DFT results

TASK predicts that a near-interface Si dangling-bond defect in HfSiO4/Si(001) (three Si neighbors) after substitution of B for the undercoordinated atom (distance from interface 2 0.6 Å, within Si, underside (001) face adjoining HfSiO4) (remark: one site in one model; the same calculation in HSE06 missed its lab check) has a (0/-1) charge transition level above the Si VBM of 0.85 eV.